## AlB2-type YB2 (space group P6/mmm), Pt substituting for Y, 1 in 18
PBEsol results
density of electronic states g(E) within roughly 0.4 eV on either side of the Fermi level: 0.324 states/eV per atom